Relaxed structures from a DFT study of Si on Y's site next to Zr on Y's site in Y2O3 (Ia-3)

They can include metastable forms, forms that only their symmetry keeps from distorting, and reference structures, such as a clean host or a free molecule. Many lattices were held, and may come from another functional. Learned potentials proposed many of the starting structures, and made any amorphous part.

A supercell with the defect (48 O, 1 Si, 30 Y and 1 Zr atoms), relaxed in r2SCAN:
80
Lattice="0 10.6089 0 0 0 -10.6089 -10.6089 0 0" pbc="T T T"
Y -2.648 2.338 -10.586
Y -7.973 2.993 -10.603
Y -7.94 8.313 -10.587
Y -5.272 0.03 -10.537
O -3.872 3.951 -9.572
O -1.518 9.23 -9.591
O -6.827 1.365 -9.506
O -9.021 6.61 -9.543
O -1.024 1.485 -9.227
O -9.562 3.88 -9.18
O -1.403 6.335 -9.163
O -4.278 6.817 -9.24
O -3.92 1.099 -9.061
O -6.792 4.263 -9.124
O -6.354 9.122 -9.147
O -9.236 9.541 -9.118
Y -5.359 2.672 -8.281
Y -0.01 7.916 -8.32
Y -3.016 5.303 -7.966
Y -2.33 10.587 -7.951
Zr -8.362 5.321 -7.939
Y -7.625 10.576 -7.927
Y -0.003 2.638 -7.617
Y -5.359 7.886 -7.599
O -6.669 6.097 -7.122
O -9.709 6.511 -6.927
O -9.218 1.041 -6.794
O -1.408 4.205 -6.823
O -3.982 9.55 -6.781
O -4.318 3.818 -6.685
O -1.041 9.078 -6.714
O -6.351 1.406 -6.639
O -9.007 3.933 -6.449
O -1.476 1.328 -6.332
O -3.869 6.672 -6.342
O -6.909 9.021 -6.202
Y -5.427 5.309 -5.398
Y -7.93 2.307 -5.29
Y -2.674 2.992 -5.319
Y -10.575 5.302 -5.311
Y -2.641 8.28 -5.322
Y -10.585 10.558 -5.349
Y -5.293 10.594 -5.167
Si -7.302 8.571 -4.612
O -8.945 8.971 -4.415
O -6.831 3.99 -4.253
O -1.516 6.661 -4.315
O -3.796 1.38 -4.212
O -6.693 7.026 -4.219
O -9.53 1.4 -3.941
O -1.075 3.753 -3.947
O -3.968 4.318 -3.87
O -4.12 9.1 -3.895
O -1.284 9.559 -3.823
O -6.658 1.2 -3.75
O -9.478 6.099 -3.602
Y -5.282 2.726 -2.952
Y -10.577 7.874 -3.016
Y -7.707 5.334 -2.687
Y -2.331 5.315 -2.693
Y -2.935 0.009 -2.635
Y -8.188 10.585 -2.647
Y -10.596 2.629 -2.333
Y -5.37 8.106 -2.342
O -1.357 1.057 -1.476
O -9.229 4.206 -1.455
O -3.984 6.374 -1.543
O -6.373 3.844 -1.361
O -1.073 6.807 -1.393
O -9.517 9.086 -1.42
O -4.236 1.519 -1.342
O -6.668 9.648 -1.322
O -1.497 3.933 -1.06
O -6.826 6.744 -1.148
O -9.099 1.35 -1.044
O -3.839 9.258 -1.048
Y -5.363 5.349 -0.014
Y -0.012 5.3 -0.032
Y -2.686 7.611 -0.031
Y -10.597 10.591 -0.021

A supercell with the defect (48 O, 1 Si, 30 Y and 1 Zr atoms), relaxed in HSE06:
80
Lattice="0 10.6089 0 0 0 -10.6089 -10.6089 0 0" pbc="T T T"
Y -2.65 2.334 -10.588
Y -7.971 3 -10.605
Y -7.941 8.316 -10.586
Y -5.274 0.03 -10.539
O -3.876 3.949 -9.57
O -1.516 9.231 -9.587
O -6.823 1.367 -9.508
O -9.022 6.613 -9.542
O -1.027 1.489 -9.228
O -9.558 3.887 -9.178
O -1.406 6.338 -9.169
O -4.276 6.816 -9.241
O -3.92 1.095 -9.065
O -6.795 4.258 -9.13
O -6.357 9.127 -9.14
O -9.237 9.542 -9.121
Y -5.357 2.671 -8.287
Y -0.013 7.916 -8.323
Y -3.019 5.302 -7.969
Y -2.327 10.588 -7.95
Zr -8.368 5.319 -7.943
Y -7.624 10.582 -7.93
Y -0.005 2.641 -7.616
Y -5.359 7.885 -7.598
O -6.672 6.093 -7.131
O -9.728 6.489 -6.943
O -9.219 1.042 -6.794
O -1.411 4.202 -6.821
O -3.976 9.548 -6.776
O -4.315 3.817 -6.688
O -1.042 9.079 -6.713
O -6.356 1.401 -6.64
O -9.008 3.934 -6.449
O -1.47 1.331 -6.336
O -3.876 6.67 -6.346
O -6.898 9.024 -6.193
Y -5.428 5.302 -5.409
Y -10.589 10.562 -5.35
Y -7.931 2.302 -5.291
Y -2.672 2.995 -5.317
Y -10.578 5.303 -5.31
Y -2.643 8.282 -5.32
Y -5.293 10.594 -5.164
Si -7.297 8.575 -4.607
O -8.937 8.976 -4.407
O -6.831 3.992 -4.254
O -1.517 6.662 -4.307
O -3.798 1.378 -4.213
O -6.683 7.034 -4.217
O -9.53 1.395 -3.941
O -1.075 3.752 -3.946
O -3.965 4.311 -3.874
O -4.119 9.103 -3.894
O -6.66 1.205 -3.751
O -1.288 9.558 -3.829
O -9.481 6.101 -3.605
Y -5.285 2.727 -2.957
Y -10.578 7.871 -3.016
Y -7.711 5.336 -2.688
Y -2.329 5.313 -2.692
Y -2.939 0.01 -2.637
Y -8.186 10.585 -2.645
Y -10.597 2.627 -2.328
Y -5.369 8.111 -2.338
O -1.36 1.056 -1.475
O -9.229 4.207 -1.452
O -3.978 6.372 -1.538
O -6.372 3.848 -1.364
O -1.072 6.805 -1.393
O -9.519 9.089 -1.419
O -4.237 1.518 -1.344
O -6.669 9.643 -1.317
O -1.493 3.932 -1.057
O -6.824 6.745 -1.149
O -9.103 1.354 -1.044
O -3.843 9.259 -1.049
Y -5.362 5.35 -0.017
Y -0.013 5.3 -0.032
Y -2.685 7.609 -0.032
Y -10.598 10.593 -0.02

A supercell with the defect (48 O, 1 Si, 30 Y and 1 Zr atoms), relaxed in PBEsol:
80
Lattice="0 10.6089 0 0 0 -10.6089 -10.6089 0 0" pbc="T T T"
Y -2.649 2.331 -10.588
Y -7.97 3.002 -10.605
Y -7.941 8.317 -10.588
Y -5.274 0.03 -10.54
O -3.873 3.948 -9.57
O -1.513 9.229 -9.587
O -6.819 1.367 -9.507
O -9.03 6.613 -9.544
O -1.029 1.482 -9.225
O -9.556 3.882 -9.18
O -1.406 6.336 -9.168
O -4.276 6.808 -9.238
O -3.918 1.099 -9.07
O -6.787 4.258 -9.133
O -6.355 9.129 -9.147
O -9.234 9.54 -9.125
Y -5.356 2.673 -8.29
Y -0.014 7.917 -8.329
Y -3.021 5.301 -7.967
Y -2.324 10.588 -7.951
Zr -8.376 5.318 -7.943
Y -7.62 10.583 -7.932
Y -0.005 2.638 -7.611
Y -5.359 7.884 -7.599
O -6.672 6.096 -7.124
O -9.733 6.493 -6.941
O -9.218 1.044 -6.79
O -1.412 4.197 -6.815
O -3.976 9.547 -6.777
O -4.314 3.822 -6.688
O -1.042 9.086 -6.715
O -6.356 1.407 -6.643
O -9.017 3.932 -6.449
O -1.469 1.33 -6.333
O -3.872 6.672 -6.345
O -6.898 9.031 -6.207
Y -5.426 5.303 -5.408
Y -7.931 2.3 -5.293
Y -2.674 2.998 -5.315
Y -10.58 5.302 -5.307
Y -2.641 8.287 -5.321
Y -10.589 10.565 -5.348
Y -5.29 10.597 -5.17
Si -7.288 8.58 -4.6
O -8.944 8.989 -4.394
O -6.826 3.989 -4.252
O -1.512 6.664 -4.305
O -3.803 1.382 -4.208
O -6.677 7.019 -4.206
O -9.529 1.402 -3.938
O -1.081 3.76 -3.943
O -3.966 4.311 -3.874
O -4.12 9.11 -3.895
O -6.662 1.197 -3.759
O -1.288 9.558 -3.829
O -9.476 6.106 -3.607
Y -5.287 2.725 -2.961
Y -10.579 7.873 -3.014
Y -7.703 5.335 -2.688
Y -2.327 5.312 -2.69
Y -2.943 0.012 -2.635
Y -8.195 10.589 -2.644
Y -10.598 2.63 -2.325
Y -5.365 8.108 -2.332
O -1.361 1.059 -1.471
O -9.228 4.206 -1.454
O -3.976 6.375 -1.531
O -6.375 3.847 -1.365
O -1.074 6.799 -1.393
O -9.518 9.095 -1.417
O -4.235 1.512 -1.345
O -6.671 9.64 -1.323
O -1.488 3.93 -1.059
O -6.818 6.743 -1.149
O -9.108 1.355 -1.044
O -3.845 9.257 -1.05
Y -5.361 5.347 -0.016
Y -0.013 5.298 -0.032
Y -2.686 7.604 -0.029
Y -10.598 10.593 -0.019

A supercell with the defect (48 O, 1 Si, 30 Y and 1 Zr atoms), relaxed in RPBE:
80
Lattice="0 10.6089 0 0 0 -10.6089 -10.6089 0 0" pbc="T T T"
Y -2.648 2.339 -10.586
Y -7.973 2.992 -10.602
Y -7.94 8.312 -10.589
Y -5.271 0.029 -10.539
O -3.863 3.955 -9.576
O -1.526 9.233 -9.593
O -6.832 1.361 -9.51
O -9.012 6.608 -9.548
O -1.02 1.494 -9.231
O -9.565 3.87 -9.184
O -1.397 6.331 -9.151
O -4.281 6.823 -9.243
O -6.347 9.116 -9.155
O -3.922 1.097 -9.054
O -6.785 4.264 -9.12
O -9.238 9.545 -9.113
Y -5.359 2.672 -8.281
Y -0.006 7.917 -8.316
Y -3.013 5.302 -7.965
Y -2.332 10.587 -7.951
Zr -8.359 5.326 -7.934
Y -7.625 10.576 -7.929
Y -0.003 2.638 -7.618
Y -5.357 7.887 -7.601
O -6.664 6.1 -7.119
O -9.691 6.535 -6.908
O -9.221 1.037 -6.802
O -1.405 4.207 -6.828
O -3.986 9.556 -6.79
O -4.32 3.81 -6.679
O -1.036 9.071 -6.711
O -6.347 1.413 -6.637
O -9.001 3.937 -6.442
O -1.483 1.324 -6.326
O -3.858 6.669 -6.337
O -6.923 9.021 -6.222
Y -5.423 5.307 -5.396
Y -7.93 2.305 -5.29
Y -2.672 2.99 -5.318
Y -10.571 5.307 -5.311
Y -2.64 8.279 -5.324
Y -10.588 10.559 -5.35
Y -5.295 10.593 -5.168
Si -7.3 8.577 -4.612
O -8.958 8.973 -4.42
O -6.837 3.99 -4.257
O -1.522 6.658 -4.316
O -3.792 1.373 -4.217
O -6.681 7.02 -4.216
O -1.07 3.745 -3.951
O -9.536 1.409 -3.944
O -3.97 4.32 -3.861
O -4.125 9.088 -3.901
O -1.284 9.566 -3.815
O -6.66 1.194 -3.742
O -9.477 6.1 -3.602
Y -5.282 2.724 -2.95
Y -10.579 7.874 -3.013
Y -7.708 5.332 -2.687
Y -2.332 5.314 -2.691
Y -2.936 0.007 -2.636
Y -8.194 10.582 -2.65
Y -10.597 2.628 -2.334
Y -5.372 8.102 -2.346
O -3.988 6.368 -1.552
O -1.357 1.053 -1.483
O -9.23 4.206 -1.462
O -6.368 3.834 -1.357
O -1.07 6.814 -1.387
O -9.525 9.079 -1.416
O -4.241 1.524 -1.339
O -6.667 9.65 -1.334
O -1.501 3.937 -1.054
O -6.833 6.739 -1.145
O -9.094 1.345 -1.04
O -3.835 9.258 -1.046
Y -5.362 5.348 -0.015
Y -0.011 5.299 -0.031
Y -2.686 7.611 -0.03
Y -10.599 10.59 -0.021
